Calculated properties

Bi_{Ti} (next to 3 C and 1 N) in Ti8C3N2 (space group C2/m) (1 of 16 replaced) was studied in HSE06, where its N(E) within ~0.4 eV of E_F equals 0.385 states/eV per atom.